{"compound": "amorphous In-Ga-Zn oxide (In:Ga:Zn = 2:1:3)", "system": "O atom (bonded to 3 In and 1 Zn; 1.61 Å from the defect) at interstitial H (charge -1; as a hydroxyl; nearest metals In at 2.3 Å, In at 2.5 Å, Zn at 2.5 Å, Zn at 2.6 Å and Zn at 2.7 Å)", "method": "HSE06 on r2SCAN geometries", "remark": "such values missed their lab check; a learned potential made the glass; metals trap two of the electrons, and in HSE06 such forms are almost never as stable as charge +1; the sign means little, as η is near 1", "electric quadrupole coupling constant C_Q of the O-17 nucleus [MHz]": 2.85}
{"compound": "amorphous InGaZnO_x (In/Ga/Zn molar ratio 1/4/1)", "system": "O atom (bonded to 2 Ga and 1 Zn; 2.70 Å from the defect) at an O vacancy (charge +2; the missing O was bonded to 1 Ga and 2 Zn; nearest metals Ga at 2.2 Å, Zn at 2.4 Å, Zn at 2.6 Å, Ga at 3.2 Å and Ga at 3.5 Å)", "method": "HSE06 on r2SCAN geometries", "remark": "such values missed their lab check; a learned potential made the glass; includes a lasting rearrangement of the glass", "electric quadrupole coupling constant C_Q of the O-17 nucleus [MHz]": 5.30}
{"compound": "amorphous InGaZnO_x (In/Ga/Zn molar ratio 1/3/6)", "system": "O atom (bonded to 1 In and 3 Zn at 1.94 to 2.12 Å), defect-free quenched configuration #5", "method": "r2SCAN with semicore states", "remark": "such values missed their lab check; a learned potential made the glass", "electric quadrupole coupling constant C_Q of the O-17 nucleus [MHz]": -1.78}
{"compound": "a-Ga2O3", "system": "O atom (bonded to 3 Ga at 1.83 to 2.00 Å) (the higher in coupling of 2 such), defect-free quenched configuration #7", "method": "LAK on r2SCAN geometries", "remark": "such values missed their lab check; a learned potential made the glass", "electric quadrupole coupling constant C_Q of the O-17 nucleus [MHz]": 4.64}
{"compound": "amorphous Ga-Zn-O with Ga:Zn = 1:2", "system": "O atom (bonded to 4 Zn; 3.99 Å from the defect) at interstitial H (charge -1; as H on metal; nearest metals Zn at 1.6 Å, Zn at 1.7 Å, Ga at 2.5 Å, Zn at 2.9 Å and Zn at 2.9 Å)", "method": "r2SCAN meta-GGA", "remark": "such values missed their lab check; a learned potential made the glass; usually not the lowest form at this charge; includes a lasting rearrangement of the glass", "electric quadrupole coupling constant C_Q of the O-17 nucleus [MHz]": 2.51, "η (EFG)": 0.40}
{"compound": "amorphous InGaZnO_x (In/Ga/Zn molar ratio 3/2/1)", "system": "O atom (bonded to 2 In and 2 Ga; 3.66 Å from the defect) at an O vacancy (charge 0; the missing O was bonded to 3 In and 1 Ga; nearest metals Ga at 1.6 Å, In at 2.0 Å, In at 2.6 Å, In at 2.6 Å and In at 3.6 Å)", "method": "r2SCAN meta-GGA", "remark": "such values missed their lab check; a learned potential made the glass", "electric quadrupole coupling constant C_Q of the O-17 nucleus [MHz]": 1.81, "η (EFG)": 0.19}
{"compound": "amorphous In-Ga-O with In:Ga = 1:1", "system": "O atom (bonded to 3 In and 1 Ga; 3.97 Å from the defect) at an O vacancy (charge +2; the missing O was bonded to 2 In and 1 Ga; nearest metals In at 2.1 Å, In at 2.7 Å, Ga at 3.0 Å, Ga at 3.0 Å and Ga at 3.2 Å)", "method": "HSE06 on r2SCAN geometries", "remark": "such values missed their lab check; a learned potential made the glass; includes a lasting rearrangement of the glass", "electric quadrupole coupling constant C_Q of the O-17 nucleus [MHz]": 1.80}
{"compound": "amorphous In-Zn-O with In:Zn = 5:1", "system": "O atom (bonded to 4 In; 3.08 Å from the defect) at an O vacancy holding two H (charge +2; as one H on metal and a hydroxyl; the missing O was bonded to 2 In and 1 Zn; nearest metals Zn at 1.9 Å, In at 2.3 Å, In at 2.5 Å, Zn at 2.7 Å and In at 3.4 Å)", "method": "HSE06 on r2SCAN geometries", "remark": "such values missed their lab check; a learned potential made the glass", "electric quadrupole coupling constant C_Q of the O-17 nucleus [MHz]": 2.54}